Compound & Symmetry & Method & Remark & Al$_6$WO$_{12}$–In$_6$WO$_{12}$ mixing energy (R$\bar{3}$ endmembers as reference) [meV/atom] \\
\hline
Al$_3$In$_3$WO$_{12}$ (aluminum indium tungsten oxide) & R3 & PBE0 & doubtful: it includes the strain energy of another functional's geometry & 51.05 \\